Simulation summary

## Ni<sub>2</sub>RhAl<sub>5</sub> (Imm2, orthorhombic)
SevenNet-l3i5 (machine-learned potential) results
formation energy: -0.55 eV/atom

## BaCaAg<sub>2</sub>As<sub>2</sub> (P-3m1, trigonal)
PET-OMat-S (machine-learned potential) results
remark: without LO-TO splitting
maximum zone-center phonon frequency (no LO-TO splitting): 184 cm⁻¹